GFN1-xTB (tight binding) gives orthorhombic ZrSi3C4 (Amm2) (on the lattice of TiSi3C4) a bulk modulus of 261 GPa.

DFT (r2SCAN) predicts that monoclinic CsAgS3 (C2/c) (+2% biaxial strain in the (001) plane) has an energy relative to the unstrained cell of 1.353 meV/atom and a mean in-plane stress, positive in tension of 0.420 GPa.

SevenNet-0 (machine-learned potential) gives tetragonal EuCo4P3 (P4/mmm) a shear modulus (Hill average) of 38.35 GPa, a Young's modulus (Hill average) of 103.0 GPa, an elastic constant C11 of 207.7 GPa, an elastic constant C12 of 72.08 GPa, an elastic constant C13 of 76.61 GPa and an elastic constant C33 of 137.0 GPa.

DFT (r2SCAN) predicts that triclinic Fe4Sb5O13 (P-1) (remark: not the ground state) has a formation energy of -1.4 eV/atom.

hybrid DFT (HSE06) gives rhombohedral ScIn3S6 (R32) (R32 order with 50% unlike pairs) an energy relative to the R3 order of 1.821 meV/atom.

hybrid DFT (HSE06) gives cubic NaAg3HfS4 (P-43m) a calculated band gap of 2.5 eV.

DD-RSH-CAM gives monoclinic C2H7ClN4O5 (P21/c) (at 4 GPa) a calculated smallest direct gap of 9.040 eV.

PET-MAD-S 1.6+D3(BJ) (machine-learned potential) predicts that C4H4AlI3N2 (P-1) has a lowest optical phonon at the zone centre (negative if imaginary) of 15.23 cm⁻¹.

DFT (r2SCAN) gives orthorhombic PtPdHgIn (Pmmm) (at 16 GPa) a density of states within about 0.2 eV of the Fermi level of 0.389 states/eV per atom.

rVV10 predicts that C2N2Se3 (Pnma) has a lowest optical phonon at the zone centre (negative if imaginary) of 28.60 cm⁻¹.

MS1 gives Au (gold) (-1.2% uniaxial strain along [110]) a density of states within about 0.2 eV of the Fermi level of 0.281 states/eV per atom and a mean Fermi velocity of 13.51 10⁵ m/s.

r2SCAN+rVV10 gives rhombohedral Ta3WB3 (R3m) (+2.25% uniaxial strain along [0001]) a density of states within about 0.2 eV of the Fermi level of 0.378 states/eV per atom.

DFT-PBEsol gives orthorhombic HfPd5 (Cmmm) a volume of 15 Å³/atom.

DFT (r2SCAN) predicts that tetragonal LiTiZr2O6 (I4/m) (on the lattice of LiTiPb2O6) has a mean distance to the nearest neighbour of 1.983 Å and a mean distance from the Zr site to its 4 nearest neighbours of 2.218 Å.

TASK predicts that PbZn4Te5 (R-3m) (remark: doubtful) has a density of states within about 0.2 eV of the Fermi level of 0.160 states/eV per atom.

DFT-PBEsol predicts that tetragonal Au12Zn3Sn (P4/mmm) has a density of 16.56 g/cm³, a mean distance to the nearest neighbour of 2.828 Å, a lattice constant a of 4.053 Å, a lattice constant c of 16.35 Å and a mean distance from the Au site to its 12 nearest neighbours of 2.875 Å.